Computed values

Calculations on an Se atom taking the place of an N dangling-bond atom backed by two Ga and one Al, near the interface of SiO2 deposited on polar-face Al0.25Ga0.75N (1.1 Å into the Al0.25Ga0.75N from its (000-1) nitrogen-face interface with SiO2 (interface 2)) with DFT-HSE06 (remark: one site in one model) yield a net spin moment (charge state 0) of 0.00 μB, a length of the Se atom's shortest bond, to Ga (charge state 0) of 2.321 Å and an intrinsic atomic orbital (IAO) charge of the Se atom (charge state 0) of -0.04 e.
With DFT-HSE06, we obtain for interstitial O near the interface of Al2O3 on cation-terminated In0.5Ga0.5As(001) (0.8 Å into the In0.5Ga0.5As from interface 2, the lower cation-terminated (001) face of In0.5Ga0.5As against Al2O3, bonded to 1 As + 1 In at charge 0, bonded to 1 Ga + 2 In at charge -2) (remark: one site in one model) a net spin moment (charge state -2) of 0.00 μB, a length of the O atom's shortest bond, to Ga (charge state -2) of 1.878 Å and an intrinsic atomic orbital (IAO) charge of the O atom (charge state -2) of -0.87 e.
Calculations on V_Ga close to the coherent Al0.25Ga0.75N/GaN(0001) heterointerface, Al0.25Ga0.75N strained to GaN (interface 1: Ga-polar GaN(0001) against Al0.25Ga0.75N, site 6.2 Å into GaN with 4 N neighbours) with DFT-HSE06 (remark: one site in one model) yield a net spin moment (charge state -1) of 2 μB, a shortest distance across the vacancy, N-N (charge state -1) of 3.41 Å and a largest Hirshfeld spin of one atom, on N (charge state -1) of 0.74 μB.
Calculations on one Cl atom on freestanding graphene bearing a divacancy whose 4 pore-rim carbon atoms have been exchanged for O (at the top of the permeation barrier) with HSE06-D3(BJ) on r2SCAN+rVV10 geometries (remark: bonds of the sheet break open; the spin state depends on the k-mesh) yield a net spin moment of 1 μB.
With DFT-HSE06, we obtain for a Ga vacancy near the interface of SiO2 on the polar faces of GaN (0.6 Å into the GaN from interface 1, the Ga face, (0001), of GaN against SiO2, at a site bonded to 3 N + 1 O) (remark: one site in one model) a net spin moment (charge state -1) of 2 μB, a shortest distance across the vacancy, O-N (charge state -1) of 2.75 Å and a largest Hirshfeld spin of one atom, on N (charge state -1) of 0.76 μB.
With DFT-HSE06, we obtain for a Si dangling bond (backed by two Si and one O) with added OH near the interface of SiO2 on Si0.75Ge0.25(001) strained to Si (0.8 angstroms inside the Si0.75Ge0.25 from interface 2) (remark: one site in one model) a net spin moment (charge state 0) of 0.00 μB.
Calculations on Se-site As in free-standing 1T-HfSe2 single layer with DFT-HSE06 (remark: a carrier spreads over the cell; such sites, shapes and spins missed their lab check) yield a net spin moment (charge 0) of 1 μB, a distance from the As atom to its nearest neighbour, Hf (charge 0) of 2.62 Å and a Bader charge of the As atom (charge 0) of -1.17 e.
Calculations on O interstitial near the HfO2–Si(001) interface (0.6 Å into the Si from interface 2, the lower (001) face of Si against HfO2, bonded to 2 Si at charge 0, bonded to 1 Hf + 1 Si at charge -2) with DFT-HSE06 (remark: one site in one model) yield a net spin moment (charge state 0) of 0.00 μB, a length of the O atom's shortest bond, to Si (charge state 0) of 1.620 Å and an intrinsic atomic orbital (IAO) charge of the O atom (charge state 0) of -0.91 e.